Simulation summary

1. (Zn, Sn)-codoped w-AlN with Zn on 12.5% and Sn on 12.5% of cation sites, stress-free, single Al$_{36}$Zn$_{6}$Sn$_{6}$N$_{48}$ special quasirandom structure, lowest-barrier path found without constraints for polarization reversal in 48 formula units: r²SCAN (remark: not checked against measurements) energy barrier to polarisation reversal, ΔE$_{b}$ 83.9 meV per formula unit